Crystal, Space group, Functional, Bulk elastic modulus [GPa]
Rb₂Be(SO₄)₂·2H₂O, P2₁/c, r2SCAN, 28